formula & space group & case & functional & remark & result \\
\hline
wurtzite GaN & P63mc & Mn on Ga's site next to interstitial N, in its lowest form at each charge & DFT (r2SCAN) & not checked against measurements & ε(0/-) − E$_{v}$ 2.08 eV; dε(0/-1)/dP, referenced to the VBM 0 meV/GPa; d[E$_{C}$ − ε(0/-1)]/dP 35 meV/GPa \\
hexagonal La2O3 & P-3m1 & Si on La's site next to Sr on La's site, charge 0, C1 but nearly Cs symmetry, local vibrational mode: the highest of 4, mainly a stretch of O-Si & DFT (r2SCAN) & its lab check passed, but had no case like this & harmonic vibrational frequency shift on substituting ³⁰Si for the defect's ²⁸Si -13.6 cm⁻¹; change in harmonic vibrational frequency on ¹⁸O labelling of one ¹⁶O lying 1.65 Å from the Si of the defect -16.8 cm⁻¹ \\
the reaction MoH2Cp2* → MoHCp2* + H* on Mo(321) precovered with 10.8 O per nm² & - & 1.67 nm² cell & harmonic transition-state theory on optB88-vdW//rev-vdW-DF2 & the same calculation in rev-vdW-DF2 missed its lab check on clean surfaces' barriers; an adsorbate's ring lies on the surface, and has nearly left its metal; an adsorbed state may be short-lived; it may split as it lands; no saddle, as the path falls straight to the products; may be too fast, as any rise to the separated fragments isn't counted & log10(k$_{f}$/s⁻¹) at 200 °C 12.6; log10(k$_{f}$/s⁻¹) at 300 °C 12.7; log10(k$_{f}$/s⁻¹) at 400 °C 12.7 \\
bare Co(0001) & - & surface Co atom (bonded to 9 Co, and to O of the adsorbate; 0.1 Å above the adsorbate-free surface's top heavy atom; one of 4 alike) beside the adsorbed product of the step O2 → O* + O* (O2 dissociates at its O-O bond), coverage 1.19 per nm² & RPBE ΔSCF on r2SCAN+rVV10 geometries & its calibration, in a metal, may not carry over; the product may have lower forms; about the mean of a spin-split line & Co 2p3/2 core-level binding energy relative to E$_{F}$ (calibrated against one experimental peak) 778.34 eV \\
amorphous InGaZnO_x (In/Ga/Zn molar ratio 1/4/1) & - & O atom (bonded to 3 Ga at 1.82 to 1.97 Å), quenched, defect-free, sample ID 8 & HSE06 on r2SCAN geometries & such values missed their lab check; a learned potential made the glass & ¹⁷O quadrupole coupling constant (C_Q) 4.15 MHz \\
clean (111) surface of rhodium & - & Cl atom (in Cl3MoO; bonded to Mo, and to Rh of the surface; one of 2 alike) of the adsorbed product of the step MoOCl4 → MoOCl3* + Cl*, coverage = 1.01/nm2 & RPBE ΔSCF on r2SCAN+rVV10 geometries & not checked against measurements; the product may have lower forms & ΔBE(Cl 2p3/2) vs. Cl bonded to Mo in MoOCl$_{4}$(g) (adsorbate-free surface work function Φ added) -2.23 eV \\
short-circuited Mo(110)/HfO$_{2}$(001)/Mo(110) capacitor with a polar Pca2_1 film & - & 8 cation planes thick, bcc Mo strained to fit the film, abrupt single-domain model, polarization counted from cubic fluorite, with 1/2 O removed for each outermost cation at its top interface, polarized toward the top interface & RPBE on r2SCAN+rVV10 geometries & not checked against measurements; includes any change in the interface's reconstruction & relative formation energy ΔE$_{f}$ (stoichiometric interface as zero, O$_{2}$ reservoir at 0 K, uncorrected) 4.19 eV per O removed \\
monoclinic HfO$_{2}$ & - & Y-Ta pair (Y$_{\mathrm{Hf}}$–Ta$_{\mathrm{Hf}}$), charge state 0 & DFT (r2SCAN) & - & QTAIM charge of a single O atom 4.2 Å away from the defect centre -1.35 e \\